First-principles data

Within r²SCAN+U, KCr(C2O4)2·2H2O (space group C2/m) is found to have a magnetisation μ_0M of 0.15 T.

Within r2SCAN, Ti2Te2S (space group P21/m) is found to have a mean Bader atomic volume of titanium of 10.9 Å3, a mean Bader atomic volume of tellurium of 35.1 Å3 and a mean Bader atomic volume of sulfur of 25.4 Å3.

Ni8Pt6Zn (space group P-1) was studied in r2SCAN, where its 3d-projected electron count per Ni site in the occupied bands equals 8.8, its centre of gravity of the occupied Ni 3d states with respect to the Fermi energy equals -2.09 eV, its 5d-projected electron count per Pt site in the occupied bands equals 9.1, its centre of gravity of the occupied Pt 5d states with respect to the Fermi energy equals -3.81 eV, its 3d-projected electron count per Zn site in the occupied bands equals 10 and its centre of gravity of the occupied Zn 3d states with respect to the Fermi energy equals -7.43 eV.

Pb2CrO4(TeO3) (space group P21/c) was studied in r2SCAN, where its energy above the convex hull equals 0.0 meV atom⁻¹, its cohesive energy (E_coh) equals 4.38 eV atom⁻¹, its density equals 6.51 g/cm3 and its E_form (SOC) equals -1.468 eV atom⁻¹.

C8H8Br2N2O3 (space group Cc) was studied in r²SCAN+rVV10, where its energy separation ΔE to the next valence band equals 0.00 eV.

Within r²SCAN+U, Co4Ta2O9 (space group P-3c1) is found to have an electron effective mass of 13.00 m_e.

Within r2SCAN, Ca4NiPt (space group C2/c) is found to have a 3d-projected electron count per Ni site in the occupied bands of 9.2, a centre of gravity of the occupied Ni 3d states with respect to the Fermi energy of -1.47 eV, a 5d-projected electron count per Pt site in the occupied bands of 9.5 and a centre of gravity of the occupied Pt 5d states with respect to the Fermi energy of -3.09 eV.

Within r2SCAN, La6Ru2Ga (space group C2/m) is found to have a heat of formation of -0.32 eV atom⁻¹.

Within r²SCAN+rVV10, Rb2LiCmCl6 (space group Fm-3m) is found to have a site-projected magnetic moment of curium of 6.64 Bohr magnetons.

Within r2SCAN, K2PuF6 (space group Immm) is found to have a V/N of 16.8 Å³ per atom.

Within r²SCAN+rVV10, C11H15N5OS2 (space group P-1) is found to have a 2p-projected electron count per C site in the occupied bands of 2.7, an occupied C 2p band center relative to the valence band maximum of -4.79 eV, a 1s-projected electron count per H site in the occupied bands of 0.7, an occupied H 1s band center relative to the valence band maximum of -5.21 eV, a 2p-projected electron count per O site in the occupied bands of 4.6 and an occupied O 2p band center relative to the valence band maximum of -3.40 eV.

Hf5Ru4Ir (space group P4/mmm) was studied in r2SCAN, where its computed electronic band gap E_g with SOC included equals 0.00 eV.

Within r²SCAN+rVV10, TeSe (space group I4/m) is found to have a real relative permittivity (n² − k²) at 633 nm of -4.8 and an imaginary part of the dielectric function at 633 nm of 10.

Within r2SCAN, La3Ga4Al4 (space group Immm) is found to have a plasma frequency ω_p of 2.87 eV, a Fermi-surface rms average of v_F of 4.61 ×10⁵ m/s, a λ × ρ_0 of 28.9 ×10⁻¹⁶ Ω m², a plasma frequency along the direction where it is lowest of 2.56 eV, a ħω_p (max) of 3.18 eV and a ρλ along the most favorable axis of 22.5 ×10⁻¹⁶ Ω m².

Within r2SCAN, FeCo5In4 (space group P4/mmm) is found to have a mean net atomic charge of Fe from Bader analysis of 0.31 e, a mean net atomic charge of Co from Bader analysis of -0.28 e and a mean net atomic charge of In from Bader analysis of 0.28 e.

Na2TmReN4 (space group Pmn21) was studied in r2SCAN, where its shortest Re–N distance equals 1.79 Å, its shortest Tm–N distance equals 2.14 Å and its shortest Na–N distance equals 2.31 Å.